aragonite-type PbCO3, interstitial H atom (H_i)
functional: HSE06
(-/+) transition level above the valence band: 3.17 eV
(-/+) transition level below the conduction band: 1.46 eV